DFT results

hafnium zirconate [Pc], Sr_Hf–C_O pair, polar orthorhombic phase, Hf and Zr in alternate (001) planes, charge +1, spin 1/2, on the O site with 2 Hf and 2 Zr at a mean 2.19 Å, about C1 symmetry, nucleus: Sr with 7 O at 2.26 to 3.08 Å, part of the defect, 3.13 Å from the atom with the most spin by DD-PBE0 on HSE06 geometries (remark: this charge is never the stable one; the isotropic part lacks core polarization) => isotropic ⁸⁷Sr hyperfine coupling a 0.54 MHz, axial ⁸⁷Sr hyperfine coupling b (A∥ = a + 2b) -0.07 MHz